DFT results

According to DD-PBE0 on HSE06 geometries, a pair made of C substituting for N and C substituting for N (CN–CN) in h-boron nitride in P6$_3$/mmc, #194 (at the measured lattice, charge -1, spin 1/2, about C2v symmetry, nucleus: B with 3 N at 1.43 to 1.46 Å, 2.91 Å from the atom with the most spin, mean of 2 alike) has an isotropic ¹¹B hyperfine coupling a of -1.49 MHz, an axial ¹¹B hyperfine coupling b (A∥ = a + 2b) of 0.41 MHz, a quadrupole coupling eQVzz/h of ¹¹B of 3.70 MHz and a net spin on the atom (in its Voronoi cell) of -0.002 electrons.
At the PBEsol on HSE06 geometries level, a pair made of B substituting for C and B substituting for C (BC–BC) in 3C-silicon carbide (3C polytype, charge +1, spin 1/2, about Cs symmetry, nucleus: B with 4 Si at 1.94 to 2.14 Å, part of the defect and with the most spin, mean of 2 alike) (remark: probably depends on the cell's size) shows an isotropic ¹¹B hyperfine coupling a of 8.00 MHz, an axial ¹¹B hyperfine coupling b (A∥ = a + 2b) of 6.19 MHz, a quadrupole coupling eQVzz/h of ¹¹B of 2.58 MHz and a net spin on the atom (in its Voronoi cell) of 0.087 electrons.